Simulation summary

Calculations on H2O adsorbed on the (10-15) surface of ruthenium precovered with 1.2 dmpd per nm² (1.69 nm² cell, dmpd: 2,4-dimethylpentadienyl) with r2SCAN+rVV10//rev-vdW-DF2 (remark: the same calculation in rev-vdW-DF2 missed its lab check on clean surfaces) yield a chemisorption or physisorption energy (negative if bound) of -0.97 eV.